First-principles data

## gaseous MoBr2(CO)3, name: dibromotricarbonylmolybdenum
ωB97X-D3(BJ) results
remark: a ground state's spin is unsure
largest Br-Mo-C angle: 152 degrees
smallest C-Mo-C angle: 77 degrees
largest C-Mo-C angle: 101 degrees